Task: estimate the HSE06 on r2SCAN geometries result for a Ga atom (neighbours O at 1.80, 1.86, 1.87 and 1.87 Å; nearest metal Ga at 3.13 Å; 4.53 Å from the defect) at an O vacancy (charge +1; the missing O was bonded to 3 Ga; nearest metals Ga at 1.8 Å, Ga at 2.3 Å, Ga at 2.7 Å, Ga at 2.9 Å and Ga at 3.0 Å) in amorphous InGaO_x (In/Ga = 1/2) (remark: a learned potential made the glass; it may ionize in a larger cell; this form is never the stable one in HSE06).
Answer: net s spin on the atom (in its PAW sphere) 0.006 electrons, net p spin on the atom (in its PAW sphere) 0.004 electrons and net d spin on the atom (in its PAW sphere) 0.001 electrons

Task: estimate the r²SCAN result for an O atom (bonded to 2 In and 2 Ga; 3.60 Å from the defect) at interstitial H (charge +1; as a hydroxyl; nearest metals In at 2.4 Å, In at 2.6 Å, In at 2.7 Å, Zn at 2.7 Å and In at 3.1 Å) in amorphous In-Ga-Zn oxide (In:Ga:Zn = 4:1:1) (remark: such values missed their lab check; a learned potential made the glass).
Answer: quadrupole coupling C_Q of ¹⁷O 4.08 MHz and field-gradient asymmetry η 0.64

Task: estimate the r2SCAN ΔSCF result for an O atom (of a hydroxyl; neighbours Zn at 2.06 Å (which has 5 O), Ga at 2.08 Å (5 O), In at 2.12 Å (6 O); H at 0.997 Å; 1.0 Å from the defect) at interstitial H (charge +1; as a hydroxyl; nearest metals Zn at 2.5 Å, Ga at 2.5 Å, In at 2.6 Å, Ga at 2.7 Å and In at 2.8 Å) in amorphous 2:1:1 indium-gallium-zinc oxide (remark: a learned potential made the glass; without the cell's charged background, about 0.2 eV higher per unit of positive charge).
Answer: core-level O 1s binding-energy shift (relative to its element's mean in the defect-free film) 1.61 eV

Task: estimate the PBEsol (partly with r2SCAN force constants) + T-matrix result for interstitial boron in 4H-CSi (4H polytype, charge +1) (remark: not checked against measurements; the defect's scattering is probably a little low; a weak resonance can come from the cell's size; from a small supercell, whose images affect the defect strongly).
Answer: resonant phonon-scattering frequency 6.6 THz

Task: estimate the r2SCAN ΔSCF on r2SCAN+rVV10 geometries result for a surface Ir atom (bonded to 9 Ir, and to Cl of the adsorbate; level with the adsorbate-free surface's top heavy atom; one of 6 alike) beside the adsorbed product of the step TiCl3* → TiCl2* + Cl* (earlier: TiCl4 dissociates at its bond to Cl) on adsorbate-free Ir(111) (coverage 0.98 per nm²) (remark: its lab check passed, but had no case like this; the product may have lower forms).
Answer: core-level Ir 4f7/2 binding energy (from the Fermi level, calibrated to one measured line) 60.46 eV, core-level Ir 4f7/2 binding-energy shift (relative to the substrate's own line) -0.35 eV, initial-state part of the Ir 4f7/2 shift (relative to the substrate's own line) -0.35 eV and final-state (screening) part of the Ir 4f7/2 shift (relative to the substrate's own line) 0.00 eV

Task: estimate the transition-state theory with Eckart tunneling on ωB97M-V//ωB97X-D3(BJ) result for the gas-phase reaction CH3C(O)OH + Si(O)(OSiH3)3 → CH2C(O)OH + Si(OH)(OSiH3)3 (second reactant: a molecular model of a non-bridging oxygen, which is an Si-O radical; surface modeled: silica) (remark: not checked against measurements; overstated, as the saddle lies below the reactants).
Answer: log10 of the reaction probability per collision (100 °C, high-pressure limit) -6.4, log10 of the reaction probability per collision (200 °C, high-pressure limit) -6.6, log10 of the reaction probability per collision (300 °C, high-pressure limit) -6.7 and log10 of the reaction probability per collision (400 °C, high-pressure limit) -6.7

Q: What does HSE06 give for V_O with NH added, near the amorphous HfO₂/amorphous InGaZn₄O₇ interface (0.2 Å into the amorphous HfO2 from interface 1) (remark: one site in one model)?
A: The net spin moment (charge state +2) is 0.00 μB.

Q: What does ωB97M-V//ωB97X-D3(BJ) give for the gas-phase dissociation S(OH)(OiPr)⁻ (rearranged) → S(OH) + OiPr⁻ (remark: not checked against measurements)?
A: The dissociation energy at 0 K is 2.27 eV.

Task: estimate the r²SCAN result for a Zn atom (bonded to 4 O; 3.58 Å from the defect) at interstitial H (charge -1; as a hydroxyl; nearest metals Ga at 2.4 Å, Zn at 2.5 Å, Zn at 2.6 Å, Zn at 2.7 Å and Ga at 2.9 Å) in amorphous 1:3:6 indium-gallium-zinc oxide (remark: such values missed their lab check; a learned potential made the glass; metals trap two of the electrons, and in HSE06 such forms are almost never as stable as charge +1; includes a lasting rearrangement of the glass).
Answer: quadrupole coupling C_Q of ⁶⁷Zn -22.1 MHz and field-gradient asymmetry η 0.85

Q: What does PBEsol give for N₄Si₃ (No. 176) (β-Si3N4-type structure, in uniaxial strain normal to (10-10), lateral lattice held)?
A: The true tensile stress (at 1.2% tensile strain) is 4.87 GPa, the true tensile stress (at 3% tensile strain) is 12.0 GPa, the true tensile stress (at 6% tensile strain) is 23.1 GPa, the true tensile stress (at 9% tensile strain) is 33.2 GPa, the true tensile stress (at 12% tensile strain) is 42.0 GPa and the true tensile stress (at 15% tensile strain) is 49.0 GPa.

Q: What does LAK on r2SCAN geometries give for an In atom (bonded to 5 O; to 6 O without the defect; 2.69 Å from the defect) at an O vacancy (charge +2; the missing O was bonded to 2 In and 2 Ga; nearest metals Ga at 2.2 Å, In at 2.6 Å, In at 2.7 Å, Ga at 2.7 Å and Ga at 3.4 Å) in amorphous InGaO_x (In/Ga = 2/1) (remark: such values missed their lab check, which had only other elements; a learned potential made the glass)?
A: The quadrupole coupling C_Q of ¹¹⁵In is -185 MHz.

Task: estimate the r2SCAN with semicore states result for a Zn atom (bonded to 4 O at 1.87 to 2.13 Å) in a-InGaZnO₄ (cooling rate 3 K/ps) (defect-free, quenched sample 2) (remark: such values missed their lab check; a learned potential made the glass).
Answer: quadrupole coupling C_Q of ⁶⁷Zn 28.0 MHz

Task: estimate the r2SCAN ΔSCF on r2SCAN+rVV10 geometries result for a Cl atom (in Cl3MoO; bonded to Mo, and to Al of the surface; Cl-Mo 2.52 Å, Cl-surface Al 2.44 Å) of reacted MoOCl4 (split into Cl3MoO (on Al and Ni) and Cl (on Al and Ni)) on bare, unpassivated (110) NiAl (coverage 1.08 per nm²) (remark: its lab check passed, but had no case like this; other products may be lower).
Answer: core-level Cl 2p3/2 binding energy (from the Fermi level, calibrated to one measured line) 198.54 eV

Q: What does LAK give for Be₁₂Co (No. 139) (r2SCAN structure)?
A: The product ρλ of resistivity and mean free path (constant mean free path, along a) is 20.9 ×10⁻¹⁶ Ω m², the product ρλ of resistivity and mean free path (constant mean free path, along c) is 18.6 ×10⁻¹⁶ Ω m² and the product ρλ of resistivity and mean free path (constant mean free path, from the conductivity's mean over directions) is 20.1 ×10⁻¹⁶ Ω m².

Task: estimate the ωB97M-V//ωB97X-D3(BJ) result for O atom loss from gaseous ReO₃Br to form ReO₂Br (remark: not checked against measurements).
Answer: bond dissociation energy at 0 K 5.70 eV

Q: What does LAK on r2SCAN geometries give for a Ga atom (bonded to 5 O; 3.80 Å from the defect) at an O vacancy holding two H (charge +2; as one H on metal and a hydroxyl; the missing O was bonded to 2 Ga and 1 Zn; nearest metals Ga at 1.8 Å, Ga at 1.9 Å, Zn at 2.3 Å, Zn at 2.7 Å and Zn at 3.6 Å) in amorphous Ga-Zn oxide (Ga:Zn = 1:2) (remark: such values missed their lab check; a learned potential made the glass)?
A: The quadrupole coupling C_Q of ⁷¹Ga is 36.0 MHz.

Q: What does RPBE//r2SCAN+rVV10 give for the reaction H(g) → H(surface) on H-covered Pd(111) at a coverage of 22.9 H atoms/nm², starting from the clean surface (0.79 nm² cell) (remark: r2SCAN+rVV10 missed its lab check; its electronic state is in doubt; r2SCAN+rVV10's magnetism here may be an artefact)?
A: The mean reaction energy (from zero up to this coverage) is -2.47 eV.

Task: estimate the scalar-relativistic PBE0 result for a pair of neutral Na and Ti atoms in vacuum (lowest electronic state found, relative to the separate atoms) (remark: not checked against measurements).
Answer: interaction energy (2.6 Å apart) -0.382 eV

Task: estimate the PBEsol ΔSCF on r2SCAN+rVV10 geometries result for a surface Ru atom (bonded to H and 9 Ru, and to Si of the adsorbate; 0.1 Å above the adsorbate-free surface's top heavy atom; one of 2 alike) beside reacted SiH2(NMe2)2 (split into C4H13N2Si (on Ru) and H (on Ru)) on adsorbate-free Ru(0001) (coverage 0.99 per nm²) (remark: its lab check passed, but had no case like this; other products may be lower).
Answer: core-level Ru 3d5/2 binding energy (from the Fermi level, calibrated to one measured line) 279.62 eV and core-level Ru 3d5/2 binding-energy shift (relative to the substrate's own line) -0.37 eV

Q: What does r2SCAN+rVV10 give for indium-doped wurtzite Al₀.₆₇Sc₀.₃₃N (12.5% of cation sites) (stress-free, one quasi-random Al26Sc16In6N48 cell)?
A: The mean Born effective charge of Al (perpendicular to c) is 2.66 e, the mean Born effective charge of Al (along c) is 2.73 e, the mean Born effective charge of Sc (perpendicular to c) is 3.00 e, the mean Born effective charge of Sc (along c) is 3.29 e, the mean Born effective charge of In (perpendicular to c) is 2.71 e and the mean Born effective charge of In (along c) is 3.02 e.

Q: What does scalar-relativistic r2SCAN give for a pair of neutral Cd and W atoms in vacuum (lowest electronic state found, the interaction energy over the bare nuclei's repulsion) (remark: not checked against measurements)?
A: The screening function (0.9 Å apart) is 0.00745 and the screening function (1 Å apart) is 0.00514.

Task: estimate the r2SCAN+rVV10 result for Ti-doped polar orthorhombic Hf₀.₅Zr₀.₅O₂ (Pca2₁) with Ti on 6.25% of cation sites ((111) film at -3% biaxial strain, one quasi-random Hf15Zr15Ti2O64 cell, uniform polarization reversal with oxygen crossing the cation planes, through Pbcm).
Answer: volume per cation site (at the transition state) 31.54 Å³ and calculated band gap (at the transition state) 3.53 eV

Task: estimate the r2SCAN+rVV10 + spin-orbit coupling result for a vacancy of As beside a vacancy of As in free-standing monolayer arsenene (buckled honeycomb) (remark: a lower state was found; such values missed their lab check).
Answer: transition level above valence band (0/-1) 1.54 eV, transition level below conduction band (0/-1) 0.25 eV and transition level relative to the vacuum level (0/-1) -4.00 eV

Q: What does harmonic transition-state theory on r2SCAN+rVV10//rev-vdW-DF2 give for the reaction HCHO* → HCO* + H* on Si-terminated tetragonal MoSi2(112) (remark: the same calculation in rev-vdW-DF2 missed its lab check on barriers)?
A: The log10 of the forward rate constant in s⁻¹ (200 °C) is 1.4, the log10 of the forward rate constant in s⁻¹ (300 °C) is 3.5, the log10 of the forward rate constant in s⁻¹ (400 °C) is 4.9, the log10 of the backward rate constant in s⁻¹ (300 °C, per site at unit coverages) is 4.4 and the log10 of the reaction probability per collision from the gas (300 °C) is 0.0.